Computed values

Q: What does r2SCAN give for KSn₂(PO₄)₃ (space group R3̄c, #167)?
A: The effective hole mass parallel to the ab plane is 2.0 m_0 and the c-axis hole effective mass is 6.2 m_0.

Task: estimate the r²SCAN+rVV10 result for RbKPbBr₄ (space group I4mm, #107).
Answer: effective hole mass parallel to the ab plane 0.21 m_0

Task: estimate the r²SCAN+rVV10 result for BaSrMgS₃ (space group Pnma, #62).
Answer: c-axis hole effective mass 0.66 m_0, hole effective mass along a 1.7 m_0 and hole eff. mass (b direction) 2.7 m_0

Task: estimate the r²SCAN+rVV10 result for C₄H₁₄F₅N₂Sc (space group Ibam, #72).
Answer: hole effective mass along a 2.6 m_0, c-axis hole effective mass 14 m_0 and hole eff. mass (b direction) 15 m_0